Simulation summary

C13H9BrN2O2Te (space group No. 14) was studied in optPBE-vdW, where its theoretical minimum direct band gap equals 1.343 eV.